Simulation summary

r²SCAN predicts that an O vacancy near the interface of amorphous Al2O3 on amorphous SiO2 (4.7 Å into the amorphous SiO2 from interface 1, at a site bonded to 2 Si) (remark: one site in one model; a metastable level in HSE06; a lower state of another sort isn't counted; the same calculation in HSE06 missed its lab check) has a (+2/+1) charge transition level above the VBM of amorphous Al2O3 of 2.62 eV and a (+1/0) charge transition level above the VBM of amorphous Al2O3 of 0.04 eV.